[vdW-DF3-opt2] orthorhombic ordered Cu₂Te₀.₅Se₂.₅ [Pmmn]: density of states within about 0.4 eV of the Fermi level = 0.580 states/eV per atom
[PBEsol] rhombohedral RbCrSe₂ [R3m], (112̄0) surface plane, 7.6 Å thick: largest spin moment on one atom = 3.067 μB
[HSE06] orthorhombic ScBiFe₂O₆ [Amm2], neutral scandium antisite on the iron site, 30 atoms/cell (remark: not the ground state): mean outward shift of the defect site's first shell of neighbours = 0.083 Å, largest shift of a host atom = 0.174 Å
[HSE06] trigonal CsZnInCl₆ [P312], (112̄0) surface plane, 6.5 Å thick: electron affinity = 3.39 eV
[r2SCAN] Ti2Ir6B [Fm-3m], V substituting for Ti, 1 in 8: density of states within about 0.4 eV of the Fermi level = 0.456 states/eV per atom
[PBEsol] tetragonal LaUAs₂ [P4/mmm]: density of states within about 0.4 eV of the Fermi level = 1.791 states/eV per atom, spin polarisation near the Fermi level = 79.46 %, highest zone-centre vibration of the computed cell = 215.6 cm⁻¹, largest spin moment on one atom = 2.079 μB, energy of mixing from UAs and LaAs in the Fm-3m structure = 69.94 meV/atom
[HSE06] tetragonal ScZrTiAl [P4/nmm], (1 0 0) surface plane, 10.4 Å thick (remark: doubtful: it includes the strain energy of another functional's geometry): surface energy = 1.60 J/m²
[HSE06] CoCr₂Te₄, slab model of the (001) surface, thickness t ≈ 12 Å (ordered-cell indices), Se substitution at the outermost Te sites: work function = 4.96 eV
[PBEsol] TiPdGe [P63mc], (11-20) surface, 6.3 Å film: surface energy = 1.95 J/m²
[r2SCAN] AuCu I, scandium atom occupying a copper lattice site, substituted fraction x = 1/16: substitution energy = -1.70 eV
[SOGGA11] HfTiBi [Pnma], neutral Bi vacancy, 24-atom cell, from the pure elements (remark: doubtful: it includes the strain energy of another functional's geometry): defect formation energy = 2.13 eV
[PBEsol] monoclinic Ga₃AlBAs₅ [Cm]: mean electron mass = 0.29 electron masses